{"compound": "Rh₅ZrP", "space_group": "P4/mmm", "method": "DFT (r2SCAN)", "ε2^inter(0.5 eV)": 68, "ε2^inter(0.75 eV)": 54, "ε2^inter(1 eV)": 33, "ε2^inter(1.25 eV)": 26, "ε2^inter(1.5 eV)": 23, "ε2^inter(2 eV)": 21}